When Ca2CuSbO4 (P4/mmm) (at 10 GPa) is calculated with GGA-PBE, the V/N is 12.7 Å^3/atom.